Computed values

crystal  system  functional  remark  mean static electronic polarisability [Å^3]
gaseous CrCp(OH)  name: (cyclopentadienyl)(hydroxo)chromium  ωB97M-V without VV10//ωB97X-D3(BJ)  not checked against measurements  12.8
gaseous V(NtBu)I3  name: (tert-butylimido)triiodovanadium  ωB97M-V without VV10//ωB97X-D3(BJ)  not checked against measurements  30.8
gaseous LaCl2(OEt)  name: dichloro(ethoxo)lanthanum  ωB97M-V without VV10//ωB97X-D3(BJ)  not checked against measurements  15.2
gaseous Y(NHMe)3  name: tris(methylamido)yttrium  ωB97M-V without VV10//ωB97X-D3(BJ)  not checked against measurements  16.2
gaseous As(OH)(OiPr)2  name: hydroxydiisopropoxyarsine  ωB97M-V without VV10//ωB97X-D3(BJ)  not checked against measurements  17.5
gaseous GeF(hmds)  name: (bis(trimethylsilyl)amido)fluorogermanium  ωB97M-V without VV10//ωB97X-D3(BJ)  not checked against measurements  23.5
gaseous Ti(OMe)4(NHMe2)  name: (dimethylamine)tetramethoxotitanium  ωB97M-V without VV10//ωB97X-D3(BJ)  not checked against measurements  21.4
gaseous Mn(OH)(Me-amd)  name: (N,N'-dimethylacetamidinato)(hydroxo)manganese  ωB97M-V without VV10//ωB97X-D3(BJ)  not checked against measurements  14.7